Computed values

Ti₂CN(112̄0) surface in R3̄m, #166 (film 4.5 angstroms in thickness) was studied in r2SCAN meta-GGA, where its density of electronic states g(E) within roughly 0.2 eV on either side of the Fermi level equals 0.372 states/eV per atom.